formula & system & method & remark & ΔE$_{seg}$, most stable site, referenced to the like site in bulk TiSi$_{2}$ (negative for binding) [eV] \\
\hline
Si-for-Ti substitution at the (131) twin boundary of C54-TiSi$_{2}$ & solute loading 1.37 atoms nm⁻², a the shortest axis, c the longest & RPBE & not checked against measurements & -1.17 \\